Calculated properties

Calculations on the recoil ejection of Cl from the surface of initially bare monoclinic HfO2(-111), then modified (added HCl: 3.1 per nm²) (outermost Cl atom with 1 Cl-Hf bond to the surface, recoil along the outward surface normal, 1.31 nm² cell, 0 K) with PBEsol on r²SCAN geometries (remark: not checked against measurements) yield a frozen-atom removal energy (to take neutral Cl far away with every atom frozen) of 5.70 eV.

Calculations on the recoil ejection of Cl from the surface of Si(111) with a monolayer of Cl in on-top sites (one per top-layer Si) (kick 25° from the outward normal at a random open azimuth to the Cl atom, which has 1 Cl-Si bond to the surface and is outermost, 1.15 nm² cell at 0 K) with PBEsol on r²SCAN geometries (remark: the same calculation in r2SCAN missed its lab check on differences between elements' cohesive energies) yield a frozen-atom removal energy (to take neutral Cl far away with every atom frozen) of 4.29 eV.

With r²SCAN+rVV10 on r²SCAN geometries, we obtain for the recoil ejection of H from the surface of α-cristobalite SiO2(101) with 4.9 OCH3 per nm² (outermost H atom with 1 H-C bond to the surface, recoil along the outward surface normal, 1.63 nm² cell, 0 K) (remark: not checked against measurements) a frozen-atom removal energy (to take neutral H far away with every atom frozen) of 4.66 eV.

Calculations on the recoil ejection of F from the surface of initially bare TiN(100), then modified (added F: 11.2 per nm²) (kick along the outward normal to the F atom, which has 1 F-Ti bond to the surface and is outermost, 0.71 nm² cell at 0 K) with RPBE on r²SCAN geometries (remark: not checked against measurements) yield a frozen-atom removal energy (to take neutral F far away with every atom frozen) of 5.21 eV.

With r²SCAN, we obtain for the recoil ejection of O from the surface of fluorinated m-ZrO$_{2}$($\bar{1}$11) slab with F coverage of 18.0 nm⁻² (O recoil perpendicular to and away from the surface, site 1.89 Å below the outermost atom, 3 O–Zr surface bonds, cell area 1.33 nm², 0 K) (remark: not checked against measurements) a frozen-atom removal energy (to take neutral O far away with every atom frozen) of 9.50 eV.

Calculations on the recoil ejection of SiF from the surface of Si0.5Ge0.5(100)-(2×1), with one H on each dimer atom, then modified (H replaced by F: 3.3 per nm²) (SiF launched as a whole along the outward normal, its Si having 3 bonds to surface Ge and lying 1.52 Å below the outermost atom, 1.22 nm² surface cell, T = 0 K) with RPBE on r²SCAN geometries (remark: not checked against measurements) yield a frozen-atom removal energy (to take neutral SiF far away with every atom frozen) of 4.96 eV.

Calculations on the recoil ejection of Cu from the surface of bare Cu(111) (kick along the outward normal to the Cu atom, which has 9 Cu-Cu bonds to the surface and is outermost, 0.66 nm² cell at 0 K) with RPBE on r²SCAN geometries (remark: the same calculation in r2SCAN missed its lab check on differences between elements' cohesive energies) yield a frozen-atom removal energy (to take neutral Cu far away with every atom frozen) of 3.53 eV.

With r²SCAN, we obtain for the recoil ejection of Ge from the surface of bare Ge(111), with adatoms and rest atoms (2×2) (kick along the outward normal to the Ge atom, which has 3 Ge-Ge bonds to the surface and lies 0.73 Å below the highest atom, 1.66 nm² cell at 0 K) (remark: this method missed its lab check on differences between elements' cohesive energies) a frozen-atom removal energy (to take neutral Ge far away with every atom frozen) of 5.35 eV.

Calculations on the recoil ejection of O from the surface of O/W(110) at a coverage of 4.7 atoms/nm² (O recoil perpendicular to and away from the surface, site 0.01 Å below the outermost atom, 3 O–W surface bonds, cell area 0.85 nm², 0 K) with r²SCAN+rVV10 on r²SCAN geometries (remark: the same calculation in r2SCAN missed its lab check on differences between elements' cohesive energies) yield a frozen-atom removal energy (to take neutral O far away with every atom frozen) of 7.54 eV.